DFT results

compound  space group  case  method  remark  electronic density of states near the Fermi level (within about 0.2 eV) [states/eV per atom]
orthorhombic W2VSi6  C222  -  LDA  -  0.283
tetragonal Ta2Ti  I4/mmm  (110) surface, t_film = 13.9 Å  LDA (VWN)  -  1.593
Hf3Pd2In3  P-62m  (10-10) surface, 19.3 Å film  TASK  -  0.527
monoclinic In2AgBa2  C2/m  (010) surface, t_film = 10.4 Å  HSE  -  0.585
tetragonal Ta2TiGe2  P4/mbm  -  r²SCAN+SOC  -  0.294
tetragonal Ru3Nb5  P4/mmm  (110) surface, t_film = 6.7 Å  WC  -  1.035
monoclinic NiRhY3  P21/m  (010) surface, t_film = 7.9 Å  HISS  -  0.631
rhombohedral In3Se  R-3m  (10-10) surface, t_film = 3.4 Å  LDA  doubtful  0.326
trigonal AlIn2PAs2  P-3m1  (10-10) surface, t_film = 10.0 Å  mTASK  -  0.198
Ga2AuPdCa  -  (100) film, ca. 8 Å thick, in the ordered crystal's own setting, outermost Au sites occupied by Cd  vdW-DF3-opt1  -  0.575
tetragonal Hf8Si  I4/mmm  -  LDA  -  0.912
tetragonal Zr2Si  I4/mmm  (100) surface, t_film = 5.8 Å  LDA  -  1.137
hexagonal NiIr3  P-6m2  (11-20) surface, t_film = 8.1 Å  MS-B86bl  -  1.292
tetragonal InNi2Lu2  P4/mbm  (100) surface, t_film = 10.8 Å  r²SCAN+SOC  doubtful  0.612
Al2Ni  -  (100) film, ~13 Å thick ({111} of the parent cubic lattice), outermost Al replaced by Si  GGA-PBEsol  doubtful  0.427
trigonal Ag3AuPt2  P-3m1  (0001) surface, t_film = 21.2 Å  r²SCAN+D3(BJ)  doubtful  0.321